First-principles data

Within r2SCAN, MoN in Pm-3m is found to have a mass density of 7.956 g/cm^3, a mean NN distance of 2.049 angstrom, a length of lattice vector a of 4.099 angstrom and a minimum nearest-neighbour distance for Mo of 2.049 angstrom. When MoN (hexagonal) is measured, the density is 9.2 g/cm³ (298 K).
Within PET-OMat-S (machine-learned potential), Ni3Al3Si in R-3m is found to have an average volume per atom of 13 A^3/atom.
Within r2SCAN, Ca3HfTiO7 in I4mm (under 12 GPa pressure) is found to have a relative volume change of -6.430 %.
RhNi4 in I4/mmm was studied in r2SCAN+rVV10, where its net magnetization equals 0.8 Bohr magnetons per atom.
Within PET-OMat-S (machine-learned potential), Ga3AlNAs3 in Pmm2 is found to have an average volume per atom of 20 A^3/atom.
Within r2SCAN+D3(BJ), body-centered cubic sulfur hexafluoride (under 8 GPa pressure) is found to have a calculated VBM–CBM gap of 7.3 eV.
HfZrTiRuN4 in P2/m was studied in TPSS, where its density of states within about 0.2 eV of the Fermi energy equals 0.661 states/eV per atom.
Within MACE-MPA-0 (machine-learned potential), MgYNi2 in P6_3/mmc is found to have a stiffness matrix element C44 of 37.79 GPa, a Poisson's ratio (Voigt–Reuss–Hill average) of 0.328, a polycrystalline longitudinal sound velocity of 4.732 km s⁻¹, a transverse sound velocity v_t of the polycrystalline aggregate of 2.397 km s⁻¹ and a Θ_D (elastic) of 308.4 K.